With PBEsol, we obtain for FeRu (P4/mmm) (uniaxial [100] strain of -1%) (remark: doubtful) a computed bandgap of 0.00 eV.

Calculations on ZnCdSn2O6 (R3) (+3.6% uniaxial strain along [0001], other dimensions held) with PBE yield an average nearest-neighbor distance ⟨d_NN⟩ of 2.077 Å, a distance from zinc to the closest atom in its first coordination shell of 2.044 Å and a longest Zn bond length in the first coordination shell of 2.044 Å.